Computed values

At the TPSSh level, TlGaSSe (P63mc) (biaxial ε_∥ = +1.2%, (0001) plane) (remark: doubtful) shows a computed lowest direct bandgap of 0.244 eV.

According to LDA, ordered CaSn0.5Ge0.5Se2 (P2/m) has a computed lowest direct bandgap of 0.887 eV.

At the GW (G₀W₀@HSE06) level, NaAgF2 (P21/m) shows a computed lowest direct bandgap of 4.626 eV.

According to r2SCAN+SOC, In2Ga2AsSbP2 (Pm) (at 2 GPa) has a computed lowest direct bandgap of 0.392 eV.

According to RS-DDH, weberite Sr2Sb2O7 (biaxial ε_∥ = -1.6%, (001) plane) has a computed lowest direct bandgap of 4.899 eV.

According to HSE12, GaAl2As3 (I-4m2) (under biaxial strain of +2.4% in the (110) plane, other dimensions fixed) has a computed lowest direct bandgap of 2.115 eV.

At the r2SCAN50 level, TlAlPAs (Cc) shows a computed lowest direct bandgap of 3.227 eV.

At the PBEsol level, Al3BN2P2 (P-4m2) (biaxial ε_∥ = +2.4%, (001) plane) shows a computed lowest direct bandgap of 0.602 eV.

According to PBEsol, SrCaO4 (P2/c) has a computed lowest direct bandgap of 3.039 eV.

According to HISS, W3Se2Te4 (P-6m2) (uniaxial strain ∥ [0001]: -0.8%) has a computed lowest direct bandgap of 0.575 eV.

At the CAM-B3LYP level, NaYF4 (P4/mmm) shows a computed lowest direct bandgap of 12.62 eV.

According to r2SCAN+D3(BJ), Sn2GeSSe5 (P3m1) (shear strain of +3.6% between the [11-20] and [1-100] directions) (remark: doubtful: the gap is so narrow that the bands may be crossed or inverted) has a computed lowest direct bandgap of 0.570 eV.